{"formula": "bare, unpassivated NiSi(010) (space group No. 62, Pnma setting, b shortest)", "case": "N atom (bonded to H and 2 Si, and to Si of the surface) of intact adsorbed SiMe3(NHSiMe3), θ = 0.44 nm⁻²", "xc": "r2SCAN+rVV10", "remark": "the thin slab distorts; the surface is metastable, as it has a lower form; at best metastable, as a reacted form is lower", "bond length N-H [Å]": 1.03, "shortest bond length N-Si [Å]": 1.86, "longest bond length N-Si [Å]": 1.87, "bond length N-Si (to the surface) [Å]": 2.03, "height above the adsorbate-free surface's top heavy atom [Å]": 2.1}
{"formula": "adsorbate-free Ru(0001)", "case": "N atom (bonded to H and 2 C, and to Ru of the surface) of intact adsorbed HNEt2, θ = 0.99 nm⁻²", "xc": "r2SCAN+rVV10", "bond length N-H [Å]": 1.02, "shortest bond length N-C [Å]": 1.48, "longest bond length N-C [Å]": 1.49, "bond length N-Ru (to the surface) [Å]": 2.24, "height above the adsorbate-free surface's top heavy atom [Å]": 2.3}
{"formula": "clean Ge(100)-p(2×2) with buckled dimers", "case": "N atom (bonded to 2 H and N, and to Ge of the surface) of intact adsorbed N2H4, θ = 0.78 nm⁻²", "xc": "r2SCAN+rVV10", "bond length N-H [Å]": 1.02, "bond length N-N [Å]": 1.45, "bond length N-Ge (to the surface) [Å]": 2.09, "height above the adsorbate-free surface's top heavy atom [Å]": 1.3}